When aluminum substituting for indium together with added hydrogen near the amorphous HfO2/amorphous In2O3 interface (d_int = 3.0 Å (in a-In2O3, from interface #1)) is calculated with r2SCAN meta-GGA (remark: one site in one model; the glass itself may hold the carrier; the same calculation in HSE06 missed its lab check), the transition level above valence band of amorphous In2O3 (+3/+1) is 0.60 eV.